DFT results

orthorhombic TaVP [Pnma] was studied in DFT (r2SCAN), where its average partial charge on tantalum by Bader partitioning equals 1.01 e, its average partial charge on vanadium by Bader partitioning equals 0.79 e and its average partial charge on phosphorus by Bader partitioning equals -1.80 e.
Within r²SCAN+rVV10, tetragonal Y₅InSe₄ [I4/m] is found to have an Y 4d orbital occupancy per atom of 2.1, an In 5s orbital occupancy per atom of 1.2, an occupied In 5s band center relative to the Fermi level of -5.84 eV, an In 5p orbital occupancy per atom of 2.6, an occupied In 5p band center relative to the Fermi level of -1.46 eV and a Se 4p orbital occupancy per atom of 4.6.